Computed values

We ran DFT-r2SCAN on the (10-10) facet of Zr3O in R32 (Zr3O termination above Zr3O) and found that its azimuthally averaged tensile surface stress is 1.6 N/m.
We ran DFT-r2SCAN on the (001) facet of CuGa2AsSe2 in I-4m2 (a half layer of Cu termination above Se) and found that its azimuthally averaged tensile surface stress is 0.0 N/m.
When the (221) facet of PbTe in Pm-3m (a half layer of Pb termination above Te) is calculated with r²SCAN+rVV10, the azimuthally averaged tensile surface stress is -0.2 N/m.
When the (10-10) surface of D019 YAl3 in P63/mmc (ending in Y over Al) is calculated with DFT-r2SCAN, the azimuthally averaged tensile surface stress is 0.3 N/m.
When the (101) facet of SmPdAl in Pnma (Sm termination above Pd) is calculated with DFT-r2SCAN, the azimuthally averaged tensile surface stress is 1.8 N/m.
When the (100) surface of BaPdSi in P213 (ending in Si over Ba) is calculated with DFT-r2SCAN, the azimuthally averaged tensile surface stress is 0.6 N/m.
When the (110) surface of Heusler Co2ZrSn in Fm-3m (ending in Co2ZrSn over Co2ZrSn) is calculated with DFT-r2SCAN, the azimuthally averaged tensile surface stress is 2.2 N/m.
We ran DFT-r2SCAN on the (0001) surface of CaCd2P2 in P-3m1 (ending in Cd over P) and found that its azimuthally averaged tensile surface stress is 0.5 N/m.
We ran DFT-r2SCAN on the (01-12) facet of Ba3Sc4O9 in R-3 (a half layer of BaO termination above O) and found that its azimuthally averaged tensile surface stress is 1.2 N/m.
We ran DFT-r2SCAN on the (001) facet of CsKMo3O10 in P-1 (O termination above Cs) and found that its azimuthally averaged tensile surface stress is 0.1 N/m.
When the (100) facet of V4Zn5 in I4/mmm (2 Zn termination above V) is calculated with DFT-r2SCAN, the azimuthally averaged tensile surface stress is 1.2 N/m.
We ran DFT-r2SCAN on the (10-10) surface of La3AgSnS7 in P63 (ending in half a plane of Ag over 2 S) and found that its azimuthally averaged tensile surface stress is 0.8 N/m.
When the (20-1) facet of BaInGa in C2/m (Ba termination above Ga) is calculated with DFT-r2SCAN, the azimuthally averaged tensile surface stress is 1.3 N/m.
When the (10-10) facet of sudburyite (PdSb) in P6_3/mmc (Sb termination above 2 Pd) is calculated with DFT-r2SCAN, the azimuthally averaged tensile surface stress is 0.6 N/m.
When the (101) surface of CaHf2Rh3 in P4/mmm (ending in half a plane of CaRh over Rh) is calculated with DFT-r2SCAN, the azimuthally averaged tensile surface stress is 1.0 N/m.
We ran DFT-r2SCAN on the (001) facet of TaNb5C4 in C2/m (a half layer of Nb termination above Nb and C) and found that its azimuthally averaged tensile surface stress is 0.7 N/m.
When the (11-1) facet of lanarkite-type Pb2MoO5 (Pb termination above O) is calculated with DFT-r2SCAN, the azimuthally averaged tensile surface stress is 0.4 N/m.
When the (10-11) facet of DyZn5 in P6/mmm (a half layer of Zn termination above Zn and DyZn2) is calculated with DFT-r2SCAN, the azimuthally averaged tensile surface stress is 1.4 N/m.
When the (0001) facet of CaRh3B2 in P6/mmm (a half layer of CaB2 termination above 3 Rh) is calculated with DFT-r2SCAN, the azimuthally averaged tensile surface stress is 0.4 N/m.
We ran DFT-r2SCAN on the (10-11) surface of U2Ti in P6/mmm (ending in U over Ti) and found that its azimuthally averaged tensile surface stress is 1.9 N/m.
We ran DFT-r2SCAN on the (110) surface of CuCrZrS4 in Imma (ending in half a plane of Cu over S) and found that its azimuthally averaged tensile surface stress is 0.3 N/m.
We ran DFT-r2SCAN on the (010) facet of CaIr2O6 in Pnma (a half layer of CaO2 termination above O) and found that its azimuthally averaged tensile surface stress is 0.2 N/m.
When the (10-11) facet of La3ZnN in R-3c (a half layer of N termination above La) is calculated with r²SCAN+rVV10, the azimuthally averaged tensile surface stress is 0.8 N/m.
When the (102) facet of Ba5Au2In in I4/mcm (Au termination above Ba) is calculated with DFT-r2SCAN, the azimuthally averaged tensile surface stress is 0.3 N/m.